* monoclinic Bi2F4S (Cm): HSE06 computed band gap 3.48 eV
* monoclinic NNd5Se4 (C2/m), (10-1) facet: r2SCAN adsorption energy of whole NH3 in r2SCAN -0.85 eV
* hexagonal Au3Hf4K5O12 (P-62m): r2SCAN volume 15.4 Å³/atom
* rhombohedral BaHgO2 (R-3m): HSE06 net moment 0.00 μB/atom
* C49 Si2Ti, (131) facet: PBEsol surface energy 1.78 J/m2
* tetragonal O2Ti (I4/mmm): HSE06 net moment 0.00 μB/atom
* tetragonal Bi2Ni5Ta (I4/mmm): r2SCAN+rVV10 volume 16.3 Å³/atom
* Ni29Ir2O32 (R-3m), (01-18) surface, on: cation: r2SCAN+U adsorption energy of H2O on a metal or metalloid ion -1.07 eV, adsorption energy of NH3 on a metal or metalloid ion -1.66 eV, adsorption energy of H2O on a metal or metalloid ion less that of NH3 0.59 eV
* orthorhombic NdO4Ta (Pbca): r2SCAN energy of formation -3.43 eV/atom
* hexagonal AsY (P63/mmc): HSE06 computed band gap 0.00 eV
* triclinic Hf5Mg2O12 (P-1), (111) facet: r2SCAN adsorption energy of whole CH4 in r2SCAN -0.14 eV
* orthorhombic CuGa14N16Ta (Pmm2): r2SCANh energy of formation -0.61 eV/atom
* HfNiGe (Pnma): r2SCAN shear modulus 95 GPa, Young's modulus 240 GPa
* hexagonal MgNi4O5 (P63/mmc), V_Ni^0 center, Ni-rich chemical potentials: r2SCAN+U defect formation energy 3.56 eV
* orthorhombic ordered Hg0.25Cd0.75O (Pmn21): r2SCAN energy of formation -0.94 eV/atom
* tetragonal CaO6V2 (I4/mmm), (001) facet: HSE06, as a correction to r2SCAN+rVV10 ionisation energy by HSE06 8.84 eV, electron affinity by HSE06 at the most stable face 6.79 eV